Simulation summary

compound, symmetry, system, theory, calculated widest gap near the Fermi level [eV], calculated gap between filled and empty levels [eV], measured
monoclinic Ge3Si2, No. 8, "B substituting for Si (B_Si) (next to 3 Ge and 1 Si), with 12.5% boron", rSCAN, 0.514, 0.000, "Si0.4Ge0.6 (alloy, amorphous): optical gap = 1.41 eV (film, hydrogenated alloy)"
Sc4InN5, I4/mmm, "Pb substituting for In, 1 in 5", DFT-r2SCAN, 0.672, 0.000, -
cubic sodium molybdate, No. 227, "Nb substituting for Mo (Nb_Mo), 1 out of 4", optB88-vdW, 4.103, 0.000, "undoped Na2MoO4 (Fd-3m): optical gap = 4.57 eV (absorption edge from [F(R)hv]^2 plot, UV-Vis diffuse reflectance)"
tetragonal BaCaW2O8, No. 82, "In substituting for Ca (In_Ca), 1 out of 4", DFT-r2SCAN, 2.092, 0.442, -